Mg<sub>2</sub>Cd<sub>2</sub>TeSe<sub>3</sub> in C2
functional: r2SCAN + spin-orbit coupling
valence split off energy: 0.51 eV
valence spin splitting: 0.00 meV
valence spin splitting coefficient α: 0.12 eV Å
conduction spin splitting: 0.00 meV
conduction spin splitting coefficient α: 0.09 eV Å

Ba<sub>2</sub>AgSbO<sub>6</sub> in I4/m
functional: r2SCAN + spin-orbit coupling
valence split off energy: 0.10 eV
valence spin splitting: 0.00 meV
valence spin splitting coefficient α: 0.00 eV Å
conduction spin splitting: 0.00 meV
conduction spin splitting coefficient α: 0.00 eV Å

RbZn<sub>4</sub>As<sub>3</sub> in P4/mmm
functional: r2SCAN + spin-orbit coupling
valence split off energy: 0.27 eV
valence spin splitting: 0.00 meV
valence spin splitting coefficient α: 0.00 eV Å
conduction spin splitting: 0.00 meV
conduction spin splitting coefficient α: 0.00 eV Å

MgHgZn<sub>2</sub>Se<sub>4</sub> in I-42m
functional: r2SCAN + spin-orbit coupling
valence split off energy: 0.34 eV
valence spin splitting: 0.00 meV
conduction spin splitting: 0.00 meV
conduction spin splitting coefficient α: 0.06 eV Å

NaSr<sub>2</sub>YSe<sub>4</sub> in P2/m
functional: r2SCAN + spin-orbit coupling
valence split off energy: 0.38 eV
valence spin splitting: 0.00 meV
valence spin splitting coefficient α: 0.00 eV Å
conduction spin splitting: 0.00 meV
conduction spin splitting coefficient α: 0.00 eV Å

YAgSe2 in P3m1
functional: r2SCAN + spin-orbit coupling
valence split off energy: 0.26 eV
valence spin splitting: 0.00 meV
valence spin splitting coefficient α: 0.11 eV Å
conduction spin splitting: 0.00 meV
conduction spin splitting coefficient α: 0.06 eV Å

LiCd<sub>2</sub>GaSe<sub>4</sub> in I-4
functional: r2SCAN + spin-orbit coupling
valence split off energy: 0.37 eV
valence spin splitting: 0.00 meV
conduction spin splitting: 0.00 meV

CdBeSe<sub>2</sub> in I-42d
functional: r2SCAN + spin-orbit coupling
valence split off energy: 0.39 eV
valence spin splitting: 4 meV
valence spin splitting coefficient α: 0.18 eV Å
conduction spin splitting: 0.00 meV

BaSr5Te6 in C2/m
functional: r2SCAN + spin-orbit coupling
valence split off energy: 0.84 eV
valence spin splitting: 0.00 meV
valence spin splitting coefficient α: 0.00 eV Å
conduction spin splitting: 0.00 meV
conduction spin splitting coefficient α: 0.00 eV Å

SrCaS2 in P4/mmm
functional: r2SCAN + spin-orbit coupling
valence split off energy: 0.10 eV
valence spin splitting: 0.00 meV
valence spin splitting coefficient α: 0.00 eV Å
conduction spin splitting: 0.00 meV
conduction spin splitting coefficient α: 0.00 eV Å

ScSeI in Pmmn
functional: r2SCAN + spin-orbit coupling
valence split off energy: 0.74 eV
valence spin splitting: 0.00 meV
valence spin splitting coefficient α: 0.00 eV Å
conduction spin splitting: 0.00 meV
conduction spin splitting coefficient α: 0.00 eV Å

Na3Y3ZrS8 in R-3m
functional: r2SCAN + spin-orbit coupling
valence split off energy: 0.11 eV
valence spin splitting: 0.00 meV
valence spin splitting coefficient α: 0.00 eV Å
conduction spin splitting: 0.00 meV
conduction spin splitting coefficient α: 0.00 eV Å

K<sub>2</sub>LaIO<sub>6</sub> in Fm-3m
functional: r2SCAN + spin-orbit coupling
valence split off energy: 0.018 eV
valence spin splitting: 0.00 meV
valence spin splitting coefficient α: 0.00 eV Å
conduction spin splitting: 0.00 meV
conduction spin splitting coefficient α: 0.00 eV Å

CuGa<sub>5</sub>Te<sub>8</sub> in P-42m
functional: r2SCAN + spin-orbit coupling
valence split off energy: 0.53 eV
valence spin splitting: 0.00 meV
valence spin splitting coefficient α: 0.24 eV Å
conduction spin splitting: 12 meV
conduction spin splitting coefficient α: 0.27 eV Å

CuCd<sub>2</sub>GaSe<sub>4</sub> in I-42m
functional: r2SCAN + spin-orbit coupling
valence split off energy: 0.15 eV
valence spin splitting: 10 meV
valence spin splitting coefficient α: 0.20 eV Å
conduction spin splitting: 0.00 meV
conduction spin splitting coefficient α: 0.07 eV Å

CaBeAsH in R-3m
functional: r2SCAN + spin-orbit coupling
valence split off energy: 0.25 eV
valence spin splitting: 0.00 meV
valence spin splitting coefficient α: 0.00 eV Å
conduction spin splitting: 0.00 meV
conduction spin splitting coefficient α: 0.00 eV Å

MgGa<sub>2</sub>TeSe<sub>3</sub> in P1
functional: r2SCAN + spin-orbit coupling
valence split off energy: 0.51 eV
valence spin splitting: 10 meV
valence spin splitting coefficient α: 0.19 eV Å
conduction spin splitting: 0.00 meV
conduction spin splitting coefficient α: 0.19 eV Å

ZrSeS in P3m1
functional: r2SCAN + spin-orbit coupling
valence split off energy: 0.33 eV
valence spin splitting: 0.00 meV
conduction spin splitting: 0.00 meV

AgIn<sub>5</sub>Te<sub>8</sub> in C2
functional: r2SCAN + spin-orbit coupling
valence split off energy: 0.54 eV
valence spin splitting: 3 meV
valence spin splitting coefficient α: 0.29 eV Å
conduction spin splitting: 6 meV
conduction spin splitting coefficient α: 0.45 eV Å

BaLaMnH<sub>6</sub> in F-43m
functional: r2SCAN + spin-orbit coupling
valence split off energy: 0.020 eV
valence spin splitting: 0.00 meV
conduction spin splitting: 0.00 meV

HfPtSi in F-43m
functional: r2SCAN + spin-orbit coupling
valence split off energy: 0.63 eV
valence spin splitting: 23 meV
conduction spin splitting: 0.00 meV
conduction spin splitting coefficient α: 0.07 eV Å

C<sub>15</sub>H<sub>24</sub>Cl<sub>2</sub>FeN<sub>24</sub>O<sub>8</sub> in R3
functional: r2SCAN + spin-orbit coupling
valence split off energy: 0.078 eV
valence spin splitting: 0.00 meV
conduction spin splitting: 0.00 meV

RbCdScSe<sub>3</sub> in P2<sub>1</sub>/m
functional: r2SCAN + spin-orbit coupling
valence split off energy: 0.33 eV
valence spin splitting: 0.00 meV
valence spin splitting coefficient α: 0.00 eV Å
conduction spin splitting: 0.00 meV
conduction spin splitting coefficient α: 0.00 eV Å

Ba<sub>3</sub>SrCa<sub>2</sub>S<sub>6</sub> in C2/m
functional: r2SCAN + spin-orbit coupling
valence split off energy: 0.12 eV
valence spin splitting: 0.00 meV
valence spin splitting coefficient α: 0.00 eV Å
conduction spin splitting: 0.00 meV
conduction spin splitting coefficient α: 0.00 eV Å

CoZr6Br15 in Im-3m
functional: r2SCAN + spin-orbit coupling
valence split off energy: 0.052 eV
valence spin splitting: 0.00 meV
valence spin splitting coefficient α: 0.00 eV Å
conduction split off energy: 0.012 eV
conduction spin splitting: 0.00 meV

Hg<sub>2</sub>SiTe<sub>4</sub> in I-4
functional: r2SCAN + spin-orbit coupling
valence split off energy: 0.75 eV
valence spin splitting: 0.00 meV
valence spin splitting coefficient α: 0.11 eV Å
conduction spin splitting: 0.00 meV
conduction spin splitting coefficient α: 0.31 eV Å

BaCaS2 in R-3m
functional: r2SCAN + spin-orbit coupling
valence split off energy: 0.11 eV
valence spin splitting: 0.00 meV
valence spin splitting coefficient α: 0.00 eV Å
conduction spin splitting: 0.00 meV
conduction spin splitting coefficient α: 0.00 eV Å

CuPt-ordered GaAs<sub>0.5</sub>P<sub>0.5</sub>
functional: r2SCAN + spin-orbit coupling
valence split off energy: 0.23 eV
valence spin splitting: 0.00 meV
conduction spin splitting: 0.00 meV
conduction spin splitting coefficient α: 0.06 eV Å

Ag2CuPSe4 in I-4
functional: r2SCAN + spin-orbit coupling
valence split off energy: 0.14 eV
valence spin splitting: 32 meV
valence spin splitting coefficient α: 0.32 eV Å
conduction spin splitting: 0.00 meV

B3 magnesium selenide
functional: r2SCAN + spin-orbit coupling
valence split off energy: 0.38 eV
valence spin splitting: 0.00 meV
conduction spin splitting: 0.00 meV

ordered CdTe<sub>0.5</sub>Se<sub>0.5</sub> in I-42d
functional: r2SCAN + spin-orbit coupling
valence split off energy: 0.61 eV
valence spin splitting: 0.00 meV
conduction spin splitting: 0.00 meV

CdGaAlTe4 in I-4
functional: r2SCAN + spin-orbit coupling
valence split off energy: 0.82 eV
valence spin splitting: 0.00 meV
conduction spin splitting: 0.00 meV
conduction spin splitting coefficient α: 0.16 eV Å